Computed values

According to EAM (force field), PtAgCu₆ in P4/mmm, #123 has a bulk modulus B0 of 96 GPa. At the r²SCAN level, ZrAl₂Si in Cmcm, #63 shows a cell volume per atom of 16.6 Å^3/atom.